{"formula": "CuAu-ordered Ga0.5Al0.5N", "case": "uniaxial strain ∥ [001]: +3%", "xc": "PBE", "energy relative to the unstrained structure [meV atom⁻¹]": 5.453, "uniaxial stress (tension positive) [GPa]": 5.483}
{"formula": "Ta2VNbO10", "sg": "Amm2, orthorhombic", "case": "external pressure of 15 GPa", "xc": "PBE", "calculated band gap [eV]": 1.84}
{"formula": "AgSn2As2", "sg": "R-3m, rhombohedral", "xc": "LDA", "lowest optical-branch frequency at the BZ center (negative for an imaginary mode) [cm-1]": 60.76}
{"formula": "In2AuCl3", "sg": "P-3m1, trigonal", "xc": "GW (G0W0@PBE)", "calculated band gap [eV]": 1.83}
{"formula": "PtCu2", "sg": "P-3m1", "xc": "PBE", "remark": "without LO-TO splitting", "ω_max(Γ) [cm-1]": 233}
{"formula": "Ga3P2Sb", "sg": "I-4m2", "xc": "PBE", "mean atomic volume [Å³/atom]": 23.8}
{"formula": "Nb3WS4Se4", "case": "sheet, +3% uniaxial strain in its plane, at right angles to a shortest lattice vector, other dimensions held", "xc": "LDA", "average nearest-neighbor distance [Å]": 2.460, "vertical distance between the top and bottom atoms [Å]": 3.280, "distance from sulfur to the closest atom in its first coordination shell [Å]": 2.401, "longest S–X distance (X = first-shell neighbor) [Å]": 2.465}
{"formula": "Sr2TiNbO6", "sg": "P4/mmm, tetragonal", "case": "(110) biaxial strain, ε = +1.6%", "xc": "WC", "calculated band gap [eV]": 0.00}
{"formula": "PtPdSi2", "sg": "Pmn21", "case": "+3.38% shear strain between [001] and [100]", "xc": "r2SCAN+rVV10", "density of electronic states g(E) within roughly 0.2 eV on either side of the Fermi level [states/eV per atom]": 0.221}
{"formula": "hexagonal TaB2", "case": "in the MoB2 lattice", "xc": "revTPSS", "density of electronic states g(E) within roughly 0.2 eV on either side of the Fermi level [states/eV per atom]": 0.316, "Fermi-surface average of v_F [10⁵ m/s]": 9.205}
{"formula": "BaNiS2", "sg": "P4/nmm, tetragonal", "case": "+2% strain along [001], no Poisson relaxation", "xc": "WC", "calculated band gap [eV]": 0.00}
{"formula": "perovskite KZnF3", "case": "uniaxial strain ∥ [001]: -2%", "xc": "PBEsol", "energy relative to the unstrained structure [meV atom⁻¹]": 2.220, "uniaxial stress (tension positive) [GPa]": -2.418}